Calculated properties

Within r2SCAN+U, orthorhombic Gd2MnSbO7 (Imma, No. 74) is found to have an effective DOS Nv (T = 300 K) of 1.2e+20 cm^-3, a ΔE to next VB (same spin) of 0.32 eV and an absolute energy difference between the majority- and minority-spin VBMs of 1.74 eV.
triclinic C6H16Br6N4O4Re (P-1, No. 2) was studied in r2SCAN+rVV10, where its effective DOS Nv (T = 300 K) equals 2.9e+20 cm^-3, its ΔE to next VB (same spin) equals 0.04 eV and its absolute energy difference between the majority- and minority-spin VBMs equals 0.59 eV.
Within r2SCAN+U, tetragonal MgFe2O4 (P4122, No. 91) is found to have an effective DOS Nv (T = 300 K) of 2.1e+20 cm^-3, a ΔE to next VB (same spin) of 0.00 eV and an absolute energy difference between the majority- and minority-spin VBMs of 0.24 eV.
triclinic CuMn2Fe3(PO4)6 (P1, No. 1) was studied in r2SCAN+U, where its effective DOS Nv (T = 300 K) equals 2.1e+20 cm^-3, its ΔE to next VB (same spin) equals 0.07 eV and its absolute energy difference between the majority- and minority-spin VBMs equals 0.20 eV.
ZnVF6 (P-1) was studied in r2SCAN+U, where its effective DOS Nv (T = 300 K) equals 1.5e+21 cm^-3, its ΔE to next VB (same spin) equals 1.87 eV and its absolute energy difference between the majority- and minority-spin VBMs equals 1.90 eV.
Within r²SCAN, triclinic SrIrF6 (P-1, No. 2) is found to have an effective DOS Nv (T = 300 K) of 2e+21 cm^-3, a ΔE to next VB (same spin) of 0.00 eV and an absolute energy difference between the majority- and minority-spin VBMs of 0.25 eV.
Within r2SCAN+U, FePaV2O8 (Cm) is found to have an effective DOS Nv (T = 300 K) of 2.3e+20 cm^-3, a ΔE to next VB (same spin) of 1.24 eV and an absolute energy difference between the majority- and minority-spin VBMs of 1.70 eV.
Within r2SCAN+rVV10, triclinic C9H14EuN3O10S3 (P-1, No. 2) is found to have an effective DOS Nv (T = 300 K) of 5e+20 cm^-3, a ΔE to next VB (same spin) of 0.03 eV and an absolute energy difference between the majority- and minority-spin VBMs of 0.01 eV.
Na2SrUBr8 (P2/m) was studied in r2SCAN+U, where its effective DOS Nv (T = 300 K) equals 2.1e+20 cm^-3, its ΔE to next VB (same spin) equals 0.00 eV and its absolute energy difference between the majority- and minority-spin VBMs equals 0.06 eV.
Li2CaUCl8 (P-1) was studied in r2SCAN+U, where its effective DOS Nv (T = 300 K) equals 9.4e+20 cm^-3, its ΔE to next VB (same spin) equals 0.02 eV and its absolute energy difference between the majority- and minority-spin VBMs equals 0.92 eV.
tetragonal CuFe2O4 (P4122, No. 91) was studied in r2SCAN+U, where its effective DOS Nv (T = 300 K) equals 3.9e+20 cm^-3, its ΔE to next VB (same spin) equals 0.00 eV and its absolute energy difference between the majority- and minority-spin VBMs equals 0.33 eV.
Within r2SCAN+U, Mn3TiSb2(PO4)6 (P1) is found to have an effective DOS Nv (T = 300 K) of 2.5e+20 cm^-3, a ΔE to next VB (same spin) of 0.48 eV and an absolute energy difference between the majority- and minority-spin VBMs of 0.05 eV.
monoclinic Be2MnF6 (C2/c, No. 15) was studied in r2SCAN+U, where its effective DOS Nv (T = 300 K) equals 5.3e+20 cm^-3, its ΔE to next VB (same spin) equals 0.00 eV and its absolute energy difference between the majority- and minority-spin VBMs equals 2.77 eV.
Within r2SCAN+U, monoclinic Mn3Fe(PO4)4 (Cm, No. 8) is found to have an effective DOS Nv (T = 300 K) of 1.6e+20 cm^-3, a ΔE to next VB (same spin) of 0.17 eV and an absolute energy difference between the majority- and minority-spin VBMs of 0.00 eV.
triclinic Ag4PdF7 (P1, No. 1) was studied in r²SCAN, where its effective DOS Nv (T = 300 K) equals 5.2e+20 cm^-3, its ΔE to next VB (same spin) equals 0.14 eV and its absolute energy difference between the majority- and minority-spin VBMs equals 0.03 eV.
Within r2SCAN+U+rVV10, chalcophanite (ZnMn3O7·3H2O) is found to have an effective DOS Nv (T = 300 K) of 6.7e+20 cm^-3, a ΔE to next VB (same spin) of 0.00 eV and an absolute energy difference between the majority- and minority-spin VBMs of 0.42 eV.